Simulation summary

When the reaction H2* → 2 H* on Ru(10-15) precovered with 5.9 C2H5 per nm² (1.35 nm² cell) is calculated with harmonic transition-state theory on r2SCAN+rVV10//rev-vdW-DF2 (remark: the same calculation in rev-vdW-DF2 missed its lab check on clean surfaces' barriers; the layer rearranges into a lower form than its reference; the barrier may be too high, as the path starts above the reactants' lowest state; counts from the reactant's rearranged layer; the top may be too high, as its layer is in a higher form than the reactant's; the search may have missed a lower arrangement of the layer), the base-10 logarithm of the per-site reverse rate constant in s⁻¹ at 300 °C and unit coverages is -0.5.
When Mg adatom on free-standing graphene with a F-passivated six-atom pore (one ring missing), one F on each of the 6 rim atoms is calculated with HSE06+rVV10 on r2SCAN+rVV10 geometries (remark: the same calculation in r2SCAN+rVV10 missed its lab check; a lower state that displaces an atom of the sheet isn't counted), the E_ads at the most favorable site, referenced to the isolated atom, positive for binding is 0.80 eV and the ΔE at the most stable site, relative to an adatom on the defect-free sheet is -0.63 eV.
We ran r²SCAN on Cu substituting for Ru at the coincidence interface of RuAl(110) with N-terminated TiN(111) (one solute atom per 1.64 nm², matched at 13:21 surface cells, rotated by 11.3°, TiN strained by 1.7% and -1.2%) (remark: this method missed its lab check; an idealized interface, with no sites tried inside the TiN; the host has moments that may be an artifact) and found that its solute-induced change in the work of separation per solute atom in the Rice-Wang model, solute on the RuAl side after fracture (negative = embrittling) is -0.03 eV and its ΔW_sep/A, solute on the RuAl fracture surface is 0.00 J/m^2.
We ran ωB97M-V without VV10//ωB97X-D3(BJ) on gaseous Mo(iPrCp)H2 (name: dihydrido(isopropylcyclopentadienyl)molybdenum) (remark: not checked against measurements) and found that its mean static electronic polarisability is 19.7 Å^3.
We ran scalar-relativistic MP2 on a two-atom system of uncharged Xe and W in free space (for the lowest-energy unrestricted determinant found) (remark: unlike r2SCAN's) and found that its difference between the numbers of majority- and minority-spin electrons at 0.6 Å is 2 and its difference between the numbers of majority- and minority-spin electrons at 1.3 Å is 0.00.
When a surface Ir atom (bonded to 9 Ir, and to 2 C of the adsorbate; 1.1 Å below the adsorbate-free surface's top heavy atom; one of 2 alike) beside intact adsorbed benzene on p(2×2)-O/Ir(111) (0.25 ML, fcc hollow) (adsorbed at a surface density of 0.98 × 10¹⁴ per cm²) is calculated with r2SCAN on r2SCAN+rVV10 geometries (remark: a bond of the surface opens), the net Bader charge of the iridium atom in the ground state is 0.07 e and the q_Bader(Ir) with the core hole (hole charge included) is -0.09 e.
We ran PBEsol ΔSCF on r2SCAN+rVV10 geometries on a surface Hf atom (bonded to 6 O; 1.5 Å below the adsorbate-free surface's top heavy atom) beside the adsorbed product of the step O-H* + (O)2Hf(C5H5)(NMe2)* → (O)3Hf(C5H5)* + HNMe2 (earlier: HfCp(NMe2)3 binds at O-H and loses NMe2 as HNMe2, then the grafted group loses NMe2 as HNMe2 to another O-H) on hydroxylated monoclinic HfO2(-111), with 2.3 terminal OH and 2.3 bridging OH per nm² (coverage 0.76 per nm²) (remark: its lab check passed, but had no case like this; the product may have lower forms; less sure for a transition metal in a compound) and found that its hafnium 4f7/2 core-electron binding energy shift (ΔCEBE) from the same level in the substrate is 0.36 eV.
We ran r2SCAN+rVV10 on atomic F adsorbed on Si(110), with one H on each top Si atom (coverage 0.80 per nm²) (remark: not checked against measurements; a bond of the surface opens) and found that its adsorbate binding energy Eb (more negative = stronger binding) is -3.40 eV and its E_ads (vs. ½ F2) is -2.54 eV.
We ran ωB97M-V/C-PCM//B3LYP-D4 on the aqueous cleavage of the Si-O bond of Si(OSiH3)F2-OSiH3 (a cluster model of SiO2) by acetic acid (3 further explicit waters, etchant at 1 mol/L, associative path) (remark: this method missed its lab check) and found that its free energy of the pre-reaction complex with respect to the isolated reactants at 25 °C is 36.8 kJ/mol, its free energy ΔG of the reaction intermediate referenced to infinitely separated reactants (adduct, 25 °C) is 61.1 kJ/mol, its ΔG(TS2, Si–O cleavage + 2 H transfers) vs. separated reactants at 25 °C is 80.3 kJ/mol and its ΔG of the product complex vs. separated reactants (25 °C) is 79.2 kJ/mol.
We ran r2SCAN+rVV10 on TiCl4 adsorbed on 4H-SiC(0001), with one OH on each top Si atom (coverage 1.02 per nm², intact) (remark: an idealized termination) and found that its Q_Bader(adsorbate), net is 0.01 e and its change in vacuum level on adsorption is 0.04 eV.
We ran HSE06 ΔSCF on r2SCAN geometries on N_Si in zinc blende SiGe (an ordered alloy, charge +1, atom: Ge with 1 N at 2.13 Å and 3 Si at 2.45 Å, 2.1 Å from the defect) (remark: such values missed their lab check; one k-point can split like atoms by about 0.3 eV) and found that its Ge 2p core-electron binding energy shift (ΔCEBE) relative to the pristine lattice is 1.01 eV.
When MoOCl4 adsorbed on a full inhibitor layer of aniline (bound by aniline + OH* → C6H6N* + H2O; 4.5 per nm²) on amorphous Al2O3 with 7.2 OH/nm² (1.11 nm² supercell, gas pressure 10 Pa) is calculated with transition-state theory on rev-vdW-DF2//r2SCAN+rVV10 (remark: not checked against measurements; one patch of a glass that a learned potential made; the adsorbed precursor is ionized, so this holds only at about one per cell; the slab has a lower form; with estimated vibrations), the lg θeq for molecular adsorption at 400 °C, with no reactions considered is -8.3.
When the reaction O-[C2H6ClSi]* + MoCl5 → O-MoCl4* + [C2H6ClSi]Cl at a full inhibitor layer of dichlorodimethylsilane (bound by SiMe2Cl2 + H* → SiC2H6Cl* + HCl; 2.8 per nm²) on amorphous SiO2 with 4.1 OH per nm² (1.45 nm² cell) is calculated with r2SCAN+rVV10 (remark: an unconfirmed saddle; one patch of a glass that a learned potential made; the slab has a lower form), the Bader charge of the reacting O atom at the transition state is -1.65 e, the Bader charge of the reacting Si atom at the transition state is 2.95 e, the Bader charge of the reacting Mo atom at the transition state is 2.08 e and the Bader charge of the reacting Cl atom at the transition state is -0.62 e.
When cobalt diffusion by exchange with a vacancy in Nb in Im-3m (substituting for Nb, as a complex with a vacant Nb site) is calculated with r²SCAN, the QTAIM charge of Co in the ground-state configuration is -1.02 e, the Co magnetic moment in the lowest-energy configuration is 1.39 μ_B, the ground-state relaxation volume is -15.7 Å^3 and the minimum Co-Nb distance in the ground state is 2.76 Å.
We ran ωB97M-V//ωB97X-D3(BJ) on the gas-phase dissociative electron attachment e⁻ + HMe-amd → CH3NHCNCH3 + CH3⁻ (parent molecule: N,N'-dimethylacetamidine) (remark: not checked against measurements) and found that its thermochemical threshold Eth(0 K) is 3.77 eV.
When Ti at the Σ11 (113)[1-10] symmetric tilt grain boundary in fcc Cu (substituting for Cu, 1.18 solute atoms per nm²) is calculated with PBEsol + Landauer transport (remark: the same calculation in r2SCAN missed its lab check on pure metals' clean boundaries; may not be converged), the impurity-induced excess boundary resistance (resistance × area) is 0.205 fΩ m², the resistance-area product is 0.270 fΩ m², the average electron reflection coefficient is 23.5 % and the ballistic Landauer conductance per unit area is 0.8702 ×10¹⁵ S/m².
We ran B2GP-PLYP-D3(BJ)//ωB97X-D3(BJ) on the gas-phase dissociative ionization e⁻ + WO2(NMe2)2 → WO2(NMe2)⁺ + NMe2 + 2 e⁻ (remark: not checked against measurements) and found that its thermochemical threshold Eth(0 K) is 11.86 eV.
We ran rev-vdW-DF2 on clean RuAl(110) with adsorbed SO2 (associative (non-dissociative) adsorption at 1.00 nm⁻²) and found that its shortest S_ads–Ru_surf bond distance is 2.26 Å.
We ran LAK on r2SCAN geometries on heavily Bi-doped Si3Ge (P-4m2) with 6.25% substitution on the Ge sublattice (7.5×10²⁰ cm⁻³) (ordered-alloy model without spin-orbit coupling, periodic arrangement of neutral dopant atoms, undoped bulk r2SCAN cell dimensions) (remark: the same calculation in HSE06 missed its lab check) and found that its computed doping-induced band gap change between the host-like band edges is -0.198 eV.
When the InH3⁻ + PH3⁺ ion-pair channel of gas-phase InH3(PH3) under electron impact is calculated with B2GP-PLYP-D3(BJ)//ωB97X-D3(BJ) (remark: not checked against measurements), the thermochemical threshold Eth(0 K) is 9.66 eV.
When the 24-formula-unit anatase TiO2 cell containing 2 In_Ti and 1 oxygen vacancy (V_O) (lowest-energy configuration found, zero stress, space group Pmm2) is calculated with DD-PBE0 on r2SCAN+rVV10 geometries (remark: not checked against measurements), the computed energy gap is 3.6 eV.
We ran DFT-LDA on antipolar orthorhombic Pbca ZrO2 with a tin cation fraction of 18.8% (stress-free, Zr26Sn6O64 SQS supercell, one configuration) (remark: not checked against measurements) and found that its relative energy with respect to the ferroelectric Pca2_1 phase is -10.2 meV per formula unit.
When V_O defect in amorphous In-Zn oxide, In/Zn = 5/1 (174-atom cell, configuration 5, Fermi energy at the conduction band edge, ½O2 reference) is calculated with HSE (remark: a learned potential made the glass; not checked against measurements; corrected for the glass's own relaxation), the formation energy E^f[X^q] of the lowest-energy site, q = +2 is 1.22 eV.
When Co_Ba in tetragonal TiBaO3 in P4mm (Δμi = 0 for all elements, relative to the elemental phases) is calculated with HSE (remark: the perfect host is probably unstable at 0 K; a hybrid suits this metal reservoir poorly; not checked against measurements), the formation energy with the Fermi level at midgap is 4.33 eV, the preferred defect charge q with the electron chemical potential at mid-gap is 0.00 e, the ΔEf(q = +3) with the Fermi energy at the VBM is 2.28 eV, the ΔEf(q = +1) with the Fermi energy at the VBM is 2.76 eV and the ΔEf(q = 0) with the Fermi energy at the VBM is 4.33 eV.
We ran LAK on r2SCAN geometries on an O atom (bonded to 3 In; 2.89 Å from the defect) at an O vacancy holding one H (charge +1; as H on metal; the missing O was bonded to 3 In and 1 Zn; nearest metals Zn at 1.9 Å, In at 2.2 Å, In at 2.3 Å, In at 2.7 Å and Zn at 3.6 Å) in non-crystalline In–Ga–Zn oxide with [In]:[Ga]:[Zn] = 1:1:2 (remark: such values missed their lab check; a learned potential made the glass; includes a lasting rearrangement of the glass) and found that its ¹⁷O NMR quadrupolar coupling parameter C_Q is 1.57 MHz.
We ran HSE06 on r2SCAN geometries on an In atom (neighbours O at 2.07, 2.11, 2.16, 2.25 and 2.37 Å; nearest metal Zn at 3.15 Å; 6.42 Å from the defect) at an O vacancy holding one H (charge 0; as H on metal; the missing O was bonded to 3 Ga; nearest metals Ga at 1.8 Å, Ga at 2.0 Å, Ga at 2.3 Å, In at 2.9 Å and Zn at 3.1 Å) in amorphous In-Ga-Zn oxide (In:Ga:Zn = 1:4:1) (remark: not checked against measurements; a learned potential made the glass; the structure isn't a minimum in HSE06; this method's Ga and In couplings were 30 to 70% too small in two measured radicals; the isotropic part lacks core polarization; this form is never the stable one in HSE06) and found that its ¹¹⁵In Fermi contact hyperfine coupling is 42.4 MHz, its ¹¹⁵In HFCC (smallest-magnitude principal component) is 41.0 MHz, its intermediate-magnitude principal value of the ¹¹⁵In hyperfine tensor is 41.0 MHz and its ¹¹⁵In HFCC (largest-magnitude principal component) is 45.1 MHz.
We ran HSE06 on r2SCAN geometries on Si3Ge (P-4m2) with B on 4.17% of the Si sites (1.5×10²¹ cm⁻³) (ordered alloy, periodic array of neutral dopants, site beside 4 Si, at the undoped r2SCAN lattice, site symmetry -42m, no spin-orbit coupling) (remark: not checked against measurements) and found that its computed bandgap of the undoped material is 0.905 eV.
We ran r²SCAN on the Al adatom on Al/Lu-terminated C15 Al2Lu(110) (unreconstructed, termination with the lowest surface energy) (remark: this method missed its lab check on pure metals' adatoms; uses lower magnetic states in which it wasn't relaxed; a lower electronic state may exist; this ideal face wouldn't be stable in equilibrium) and found that its barrier height for migration along the [-110] direction is 1.76 eV.
When the reaction Si-O + NH3 → Si-NH2 + H-O of one molecule with one Si-O bond in Si2N2O with an amorphous structure (one site picked for a low-lying TS, d(Si–O) = 1.63 Å, ∠Si–O–Si = 120°, attacked Si bound to 3 O + 1 N, leaving O to 2 Si) is calculated with r2SCAN+rVV10 (remark: a learned potential made the glass), the zero-point energy correction to the pre-reaction complex energy (relative to the free gas and the empty glass) is 0.15 eV.
We ran binary-encounter-Bethe (BEB) theory on Hartree-Fock orbitals with an ωB97M-V threshold on gaseous ZnMeBr (name: bromo(methyl)zinc) (remark: not checked against measurements) and found that its electron-impact total ionization cross section (TICS) at 12 eV is 0.713 Å², its electron-impact total ionization cross section (TICS) at 15 eV is 2.17 Å², its electron-impact total ionization cross section (TICS) at 20 eV is 4.61 Å², its electron-impact total ionization cross section (TICS) at 30 eV is 7.57 Å², its electron-impact total ionization cross section (TICS) at 50 eV is 9.80 Å² and its electron-impact total ionization cross section (TICS) at 70 eV is 10.1 Å².
We ran r²SCAN on tetragonal (P42/nmc) Hf0.5Zr0.5O2:Tm with Tm at a cation-site fraction of 18.8% and compensating V_O at an O-site fraction of 4.69% (stress-free, Hf13Zr13Tm6O61 SQS supercell, one configuration) (remark: the same calculation in r2SCAN+rVV10 missed its lab check; nearer to cubic than to tetragonal) and found that its mean static dielectric constant at fixed strain is 34.8, its minimum principal value of the static relative permittivity tensor at fixed strain is 28.9, its intermediate principal value of the clamped static dielectric tensor is 32.7 and its greatest principal value of the static relative permittivity tensor at zero strain change is 42.8.
We ran RPA+rSE@PBEsol//r2SCAN+rVV10 on pyridine adsorbed on bare Ge(100), with buckled dimers (p(2×2)) (associative (non-dissociative) adsorption at 0.78 nm⁻²) (remark: this method missed its lab check) and found that its adsorbate binding energy Eb (more negative = stronger binding) is -1.47 eV.